Calculations on cleavage fracture on a (111) plane decorated with Al_Ir substitutional defects in Ir (iridium) in Fm-3m (1 Al per 4 primitive in-plane unit cells (planar density 3.91 × 10¹⁴ cm⁻²), electrically neutral cell, fracture plane between layers initially 2.22 Å apart) with r²SCAN (remark: not checked against measurements) yield a rigid ΔW_sep per Al atom (doped minus pure crystal) of 0.00 eV, an ideal cleavage strength (rigid separation) of 41.4 GPa and a peak traction change Δσ_max/σ_max,0 relative to the pure crystal of -2.4 %.